DFT results

Calculations on C6H10N2O4 (Ibam, #72) (at 8 GPa) with optB86b-vdW yield a computed minimum direct band gap of 1.493 eV.
Calculations on Cs4AuI2Cl (P-1) with SCAN+rVV10 (remark: doubtful: it includes the strain energy of another functional's geometry) yield an E_form of -1.59 eV atom⁻¹.
With MACE-MPA-0 (machine-learned potential), we obtain for CaRuCuSi2 (C2, #5) a speed of sound (shear waves, polycrystal) of 3.150 km s⁻¹ and a Debye temperature from elastic constants of 407.2 K.
Calculations on TiIr2Ge (Fm-3m, #225) with PET-OMat-S (machine-learned potential) yield a lowest zone-centre optic mode frequency (negative when imaginary) of -83.73 cm-1.